Simulation summary

compound, space group, functional, calculated band gap Eg [eV], experiment
InGaO3, R32, HSE06@PBE, 2.90, "InGaO3 (β-Ga2O3 type, C2/m): band gap = 3.3 eV (approximate)"